Q: What does r2SCAN ΔSCF on r2SCAN+rVV10 geometries give for an F atom (bonded to 3 Ru of the surface) of reacted SF4 (split into F3S (on Ru) and F (on Ru)) on bare (0001)-oriented ruthenium surface (coverage 0.99 per nm²) (remark: not checked against measurements; other products may be lower)?
A: The core-level F 1s binding-energy shift (relative to F bonded to S in gaseous SF4, the mean over its unlike such atoms, after adding the adsorbate-free surface's work function) is -5.80 eV, the initial-state part of the F 1s shift (relative to F bonded to S in gaseous SF4, the mean over its unlike such atoms, after adding the adsorbate-free surface's work function) is -1.68 eV and the final-state (screening) part of the F 1s shift (relative to F bonded to S in gaseous SF4, the mean over its unlike such atoms, after adding the adsorbate-free surface's work function) is -4.12 eV.

Task: estimate the HSE06 ΔSCF on r2SCAN+rVV10 geometries result for an F atom (bonded to Hf of the surface) of reacted SiF4 (split into F3Si (on Hf and O) and F (on Hf)) on pristine monoclinic HfO2(-111) (coverage 0.76 per nm²) (remark: not checked against measurements; other products may be lower).
Answer: core-level F 1s binding-energy shift (relative to F bonded to Si in gaseous SiF4) -5.39 eV

Q: What does PBEsol ΔSCF on r2SCAN+rVV10 geometries give for an F atom (in F5Mo; bonded to Mo; 2.1 Å above the adsorbate-free surface's top heavy atom; one of 4 alike) of reacted MoF6 (split into F5H2MoN (with NH2 from the slab, with no bond to the surface) and F (on Si)) on β-Si3N4(0001) surface with 6.0 NH2 and 6.0 NH groups per nm² (coverage 0.67 per nm²) (remark: not checked against measurements; other products may be lower; less sure, as electrons probably drifted into a level that the hole pulls down)?
A: The core-level F 1s binding-energy shift (relative to F bonded to Mo in gaseous MoF6) is -4.19 eV.

Q: What does r2SCAN ΔSCF on r2SCAN+rVV10 geometries give for an F atom (in FXe; bonded to Xe) of reacted XeF2 (split into FHOXe (with OH from the slab, with no bond to the surface) and F (on Si)) on α-cristobalite SiO2(101) with 4.9 single silanols per nm² (coverage 0.61 per nm²) (remark: not checked against measurements; other products may be lower)?
A: The core-level F 1s binding-energy shift (relative to F bonded to Xe in gaseous XeF2) is -1.72 eV, the initial-state part of the F 1s shift (relative to F bonded to Xe in gaseous XeF2) is -0.88 eV and the final-state (screening) part of the F 1s shift (relative to F bonded to Xe in gaseous XeF2) is -0.84 eV.